Computed values

HSE06 on r²SCAN geometries run on reduced-density amorphous InGaZnO₄ (ρ = 4.75 g cm⁻³), O atom (neighbours Ga at 1.87 Å (which has 4 O), In at 2.11 Å (4 O), In at 2.12 Å (5 O); 3.29 Å from the defect) at an O vacancy (charge 0; the missing O was bonded to 3 In and 1 Ga; nearest metals In at 1.6 Å, In at 2.2 Å, In at 2.5 Å, Ga at 2.6 Å and Zn at 3.4 Å) (remark: such values missed their lab check; a learned potential made the glass) finished: ¹⁷O quadrupole coupling constant (C_Q) = 5.53 MHz, quadrupolar asymmetry parameter ηQ = 0.66
transition-state theory on rev-vdW-DF2//r²SCAN+rVV10 run on Cu₂O(100) with 5.6 bridging OH per 100 Å² (model for the native oxide on copper), tricarbonyl(trimethylenemethane)ruthenium adsorbed on a full inhibitor layer of bis(dimethylamino)dimethylsilane (bound by SiMe2(NMe2)2 + H* → SiC4H12N* + C2H7N; 1.4 per nm²), less one molecule per cell,, 1.43 nm² surface unit cell (remark: not checked against measurements; with estimated vibrations) finished: log10 of the rate coefficient for molecular desorption in s⁻¹ at 150 °C = 12.1
transition-state theory on r²SCAN+rVV10 run on a-HfO₂ (6.7 OH/nm²), reaction C5H13O3Si* + H* → C5H14O3Si at a full inhibitor layer of trimethoxy(propyl)silane (bound by Si(nPr)(OMe)3 + H* → SiC5H13O2* + CH4O; 2.5 per nm²), 1.19 nm² surface unit cell (remark: this method missed its lab check on layers' densities and losses; one patch of a glass that a learned potential made) finished: Arrhenius activation energy for desorption of the gaseous product at 250 °C = 1.05 eV, log10 of the pre-exponential factor for product desorption in s⁻¹ at 250 °C = 20.0, log10 of the desorption rate constant of the gaseous product in s⁻¹ at 250 °C = 9.9
optB88-vdW//rev-vdW-DF2 run on CH2C(C)OH adsorbed on Rh(211) (remark: the same calculation in rev-vdW-DF2 missed its lab check) finished: formation energy w.r.t. CH₄(g) + H₂O(g) + H₂(g) = 2.63 eV